Simulation summary

Formula	System	Method	Remark	log10(r_net / s⁻¹) per site at 150 °C, competing reactions neglected	log10(r_net / s⁻¹) per site at 250 °C, competing reactions neglected	log10(r_net / s⁻¹) per site at 350 °C, competing reactions neglected
clean Ru(0001) surface	reaction Ru(C6H6)(chd) → C12H13Ru* + H* (by C-H scission; Ru(C6H6)(chd) = (benzene)(1,3-cyclohexadiene)ruthenium) at a full inhibitor layer of butanethiol (bound by BuSH → C4H9S* + ½ H2; 5.7 per nm²), less one molecule per cell,, 1.57 nm² cell, gas at 10 Pa	transition-state theory on optB88-vdW//r2SCAN+rVV10	not checked against measurements; an unconfirmed saddle; assumes that the H is carried off; with estimated vibrations	-10.0	-8.3	-7.2
amorphous SiO₂ surface bearing 4.1 OH groups per nm²	reaction O-[C2H6ClSi]* + Ru(EtCp)2 → O-Ru(EtCp)* + [C2H6ClSi]EtCp (Ru(EtCp)2 = bis(ethylcyclopentadienyl)ruthenium) at a full inhibitor layer of dichlorodimethylsilane (bound by SiMe2Cl2 + H* → SiC2H6Cl* + HCl; 2.8 per nm²), 1.45 nm² cell, gas at 10 Pa	transition-state theory on HSE06-D3(BJ)//r2SCAN+rVV10	not checked against measurements; from a constrained structure, not a true saddle; one patch of a glass that a learned potential made; the final products' energy is unknown; the slab has a lower form; with estimated vibrations	-58.1	-47.7	-40.5
bare Cu(111)	reaction HfCp(NMe2)3 → Hf(C5H5)(NMe2)2* + NMe2* (HfCp(NMe2)3 = (cyclopentadienyl)tris(dimethylamido)hafnium) at a full inhibitor layer of HCOOH (bound by HCOOH → CHO2* + ½ H2; 6.7 per nm²), less one molecule per cell,, 1.48 nm² cell, gas at 10 Pa	transition-state theory on rev-vdW-DF2//r2SCAN+rVV10	not checked against measurements; the inhibitors move aside, over an unknown barrier; the product can fall back, so it assumes a further step that takes 1 s; with estimated vibrations	-1.3	-3.6	-5.8
a-Si₃N₄ with an areal density of 4.3 per nm² for NH₂ and 4.3 per nm² for NH	reaction N-H* + HfCp2Cl2 → N-Hf(C5H5)2Cl* + HCl (HfCp2Cl2 = dichlorobis(cyclopentadienyl)hafnium) at a full inhibitor layer of acetylacetone (enol) (bound by Hacac + NH2* → C5H7O2* + NH3; 3.4 per nm²), 1.16 nm² cell, gas at 10 Pa	transition-state theory on r2SCAN+rVV10	not checked against measurements; from a constrained structure, not a true saddle; its edge-sharing tetrahedra may be unusually reactive; one patch of a glass that a learned potential made; the final products' energy is unknown; the slab has a lower form; with estimated vibrations	-101.0	-82.2	-69.4